Calculated properties

| Formula | Theory | Volume [Å³/atom] |
|---|---|---|
| CsCl-type RhAl | HSE06 | 13.1 |